{"formula": "WZrTiS6", "case": "sheet", "xc": "PBE", "enthalpy of formation [eV atom⁻¹]": -1.09}
{"formula": "Y2AuO4", "sg": "I4/mmm", "xc": "SevenNet-l3i5 (machine-learned potential)", "enthalpy of formation [eV atom⁻¹]": -2.36}
{"formula": "Zn2Mn2N", "sg": "Cmmm", "xc": "AM05", "remark": "doubtful: it includes the strain energy of another functional's geometry", "enthalpy of formation [eV atom⁻¹]": 0.31}
{"formula": "W3CrO12", "sg": "P4", "xc": "WC", "remark": "doubtful: it includes the strain energy of another functional's geometry", "enthalpy of formation [eV atom⁻¹]": -1.99}
{"formula": "TaReSe3Te", "sg": "P3m1", "xc": "PET-OMat-S (machine-learned potential)", "remark": "doubtful: it includes the strain energy of another functional's geometry", "enthalpy of formation [eV atom⁻¹]": -0.32}
{"formula": "Mo4S5Te3", "sg": "Pm", "xc": "SevenNet-0 (machine-learned potential)", "remark": "doubtful: it includes the strain energy of another functional's geometry", "enthalpy of formation [eV atom⁻¹]": -0.63}
{"formula": "Ti2TaVSi8", "sg": "C222", "xc": "rev-vdW-DF2", "enthalpy of formation [eV atom⁻¹]": -0.50}
{"formula": "CdSn3O4", "sg": "Pmm2", "xc": "r²SCAN+D3(BJ)", "enthalpy of formation [eV atom⁻¹]": -1.31}
{"formula": "SrSc2TiO6", "sg": "R32", "xc": "r2SCAN", "remark": "doubtful: it includes the strain energy of another functional's geometry", "enthalpy of formation [eV atom⁻¹]": -3.37}
{"formula": "SnGeSi14", "sg": "P-4m2", "xc": "PBEsol", "enthalpy of formation [eV atom⁻¹]": 0.04}
{"formula": "Sb2GaP2As", "sg": "Cm", "xc": "r²SCAN+rVV10", "remark": "doubtful: it includes the strain energy of another functional's geometry", "enthalpy of formation [eV atom⁻¹]": 0.07}
{"formula": "RuMo2Pd", "sg": "P4/mmm", "xc": "PET-OMat-S (machine-learned potential)", "enthalpy of formation [eV atom⁻¹]": 0.23}
{"formula": "W2Ta2SSe7", "sg": "P3m1", "xc": "r2SCAN", "remark": "doubtful: it includes the strain energy of another functional's geometry", "enthalpy of formation [eV atom⁻¹]": -0.78}
{"formula": "half-Heusler ZrCoBi", "xc": "WC", "enthalpy of formation [eV atom⁻¹]": -0.40}
{"formula": "In6GaP2As5", "sg": "R3m", "xc": "PBEsol", "enthalpy of formation [eV atom⁻¹]": -0.20}
{"formula": "SrPbSn2O6", "sg": "P4/mmm", "xc": "PBEsol", "remark": "doubtful: it includes the strain energy of another functional's geometry", "enthalpy of formation [eV atom⁻¹]": -1.85}
{"formula": "MnI2", "case": "sheet", "xc": "PBEsol", "remark": "not the ground state", "enthalpy of formation [eV atom⁻¹]": -0.56}
{"formula": "Ge2Sc2Te5", "sg": "P-3m1", "xc": "LDA", "remark": "doubtful: it includes the strain energy of another functional's geometry", "enthalpy of formation [eV atom⁻¹]": -0.64}
{"formula": "AuIn", "sg": "P4/mmm", "xc": "PBEsol+D3(BJ)", "remark": "doubtful: it includes the strain energy of another functional's geometry", "enthalpy of formation [eV atom⁻¹]": -0.12, "expt.": "AuIn (phase not stated): formation enthalpy -10.8 kcal/mol (298.15 K)"}
{"formula": "Sr2TiMnO6", "sg": "Fm-3m", "xc": "r2SCAN", "remark": "not the ground state; doubtful: it includes the strain energy of another functional's geometry", "enthalpy of formation [eV atom⁻¹]": -3.06}
{"formula": "Hf2ZrNbO8", "sg": "I-42m", "xc": "MACE-MPA-0 (machine-learned potential)", "enthalpy of formation [eV atom⁻¹]": -3.36}
{"formula": "PbTiTe3", "sg": "R3m", "xc": "LDA", "enthalpy of formation [eV atom⁻¹]": -0.49}
{"formula": "In3P2As", "sg": "Cm", "case": "Cm order with 39% unlike pairs", "xc": "LDA", "remark": "doubtful: it includes the strain energy of another functional's geometry", "enthalpy of formation [eV atom⁻¹]": -0.20}
{"formula": "Ca2GaSn", "sg": "Amm2", "xc": "PBEsol", "enthalpy of formation [eV atom⁻¹]": -0.62}
{"formula": "ZrS2", "sg": "P21/c", "xc": "PBEsol", "enthalpy of formation [eV atom⁻¹]": -1.57, "expt.": "ZrS2 (α, P-3m1): formation enthalpy -577.39 kJ/mol (298 K)"}
{"formula": "SbAlSe2Te", "sg": "R3m", "xc": "PBE+D3(BJ)", "enthalpy of formation [eV atom⁻¹]": -0.37}
{"formula": "FeSbI", "sg": "Pmn2_1", "xc": "PBEsol", "enthalpy of formation [eV atom⁻¹]": -0.08}
{"formula": "Lu3Sc5S", "sg": "P-62m", "xc": "revPBE", "remark": "doubtful: it includes the strain energy of another functional's geometry", "enthalpy of formation [eV atom⁻¹]": -0.37}
{"formula": "RbNaCuBr4", "sg": "I-4m2", "xc": "PET-OMat-S (machine-learned potential)", "enthalpy of formation [eV atom⁻¹]": -1.09}
{"formula": "Ga5AlP6", "sg": "Cm", "xc": "PBEsol", "enthalpy of formation [eV atom⁻¹]": -0.42}
{"formula": "Cd2SeTe", "sg": "R-3m", "xc": "LDA", "remark": "doubtful: it includes the strain energy of another functional's geometry", "enthalpy of formation [eV atom⁻¹]": -0.33}
{"formula": "zinc-blende BP", "sg": "F-43m", "xc": "PBE+D3(BJ)", "enthalpy of formation [eV atom⁻¹]": -0.51, "expt.": "formation enthalpy -29 kcal/mol, or -0.629 eV/atom (cubic, 295 K, from violet phosphorus)"}